First-principles data

According to HSE06 ΔSCF on r2SCAN geometries, a Zn atom (neighbours O at 1.90, 2.00, 2.02 and 2.04 Å; nearest metal Zn at 2.97 Å) in amorphous In-Ga-Zn oxide (In:Ga:Zn = 1:3:6) (defect-free, quenched sample 1) (remark: not checked against measurements; a learned potential made the glass) has an E_B(Zn 2p) − ⟨E_B(Zn 2p, defect-free film)⟩ of -0.09 eV.
According to ωB97M-V/C-PCM//B3LYP-D4, the Si-N bond-breaking reaction in wet etching of silicon nitride by aqueous HF plus H3O⁺ (cluster model Si(OH)3-NH2) (3 further explicit waters, etchant at 1 mol/L, its parts already together, associative path) (remark: this method missed its lab check; ωB97M-V's Si-N barriers are far below those from measured etch rates) has an activation free energy at 25 °C (largest rise from the reactants or any earlier minimum) of 25.7 kJ/mol and a log10 of the per-bond transition state theory rate in s⁻¹ at 25 °C with 1 M preformed etchant complex of 8.3.